Simulation summary

Task: estimate the RPBE on r2SCAN geometries result for substitutional V on the Ru site in amorphous Ru80P20 (mean of the per-site values) (remark: not checked against measurements; a learned potential made the glass; sites were chosen for an easy hop of the host's atom).
Answer: binding energy with an adjacent ruthenium vacancy, positive when binding is favorable -0.01 eV and jump barrier into an adjacent ruthenium vacancy 0.68 eV

Task: estimate the PBEsol on r2SCAN geometries result for substitutional Nb on the Ru site in amorphous Ru80P20 (mean of the per-site values) (remark: not checked against measurements; a learned potential made the glass; sites were chosen for an easy hop of the host's atom).
Answer: binding energy with an adjacent ruthenium vacancy, positive when binding is favorable 0.22 eV and jump barrier into an adjacent ruthenium vacancy 0.36 eV

Q: What does r²SCAN give for substitutional Pt on the Ru site in amorphous Ru37Ta37N26 (mean of the per-site values) (remark: not checked against measurements; a learned potential made the glass; only 1 site gave a value; sites were chosen for an easy hop of the host's atom)?
A: The binding energy with an adjacent ruthenium vacancy, positive when binding is favorable is 0.10 eV and the vacancy-assisted diffusion activation energy measured from the Ru self-diffusion value (difference of migration barriers, less the binding to the vacancy) is -0.49 eV.

Task: estimate the r²SCAN result for substitutional Re on the Ru site in amorphous Ru70Ta30 (mean of the per-site values) (remark: not checked against measurements; a learned potential made the glass; sites were chosen for an easy hop of the host's atom).
Answer: binding energy with an adjacent ruthenium vacancy, positive when binding is favorable 0.01 eV and jump barrier into an adjacent ruthenium vacancy 0.53 eV